First-principles data

bare Ru(0001), reaction Hf(NMe2)4 → C8H23HfN4* + H* (by C-H scission; Hf(NMe2)4 = tetrakis(dimethylamido)hafnium) at a full inhibitor layer of trimethylamine (bound by NMe3 → C3H8N* + ½ H2; 3.2 per nm²), 1.57 nm² cell by r2SCAN+rVV10 -> r‡(C–H) for the reacting atoms 1.66 Å, r‡(H–Ru) for the reacting atoms 1.64 Å, r‡(C–Ru) for the reacting atoms 2.37 Å
bare tungsten(110), reaction Zr(NMe2)4 → C8H23N4Zr* + H* (by C-H scission; Zr(NMe2)4 = tetrakis(dimethylamido)zirconium) at a full inhibitor layer of acetic acid (bound by AcOH → C2H3O2* + ½ H2; 7.4 per nm²), less one molecule per cell,, 1.48 nm² cell by r2SCAN+rVV10 (remark: an unconfirmed saddle) -> r‡(C–H) for the reacting atoms 2.03 Å, r‡(H–W) for the reacting atoms 2.91 Å, r‡(C–W) for the reacting atoms 3.66 Å
bare copper(111), reaction Hf(OiPr)4 → C12H27HfO4* + H* (by C-H scission; Hf(OiPr)4 = tetraisopropoxohafnium) at a full inhibitor layer of butanethiol (bound by BuSH → C4H9S* + ½ H2; 6.1 per nm²), less one molecule per cell,, 1.48 nm² cell by r2SCAN+rVV10 (remark: an unconfirmed saddle) -> r‡(C–H) for the reacting atoms 1.75 Å, r‡(H–Cu) for the reacting atoms 1.81 Å, r‡(C–Cu) for the reacting atoms 2.08 Å
bare molybdenum(110), reaction Ru(tmm)(CO)3 → C7H5O3Ru* + H* (by C-H scission; Ru(tmm)(CO)3 = tricarbonyl(trimethylenemethane)ruthenium) at a full inhibitor layer of butanal (bound by butanal → C4H7O* + ½ H2; 5.9 per nm²), less one molecule per cell,, 1.54 nm² cell by r2SCAN+rVV10 (remark: an unconfirmed saddle; the inhibitors move aside, over an unknown barrier) -> r‡(C–H) for the reacting atoms 1.61 Å, r‡(H–Mo) for the reacting atoms 1.78 Å, r‡(C–Mo) for the reacting atoms 2.20 Å